At the DFT (r2SCAN) level, NbPtAu in Cmcm, #63 shows an avg. Bader vol. (Nb) of 13.1 Å3, an avg. Bader vol. (Pt) of 18.3 Å3 and an avg. Bader vol. (Au) of 18.1 Å3.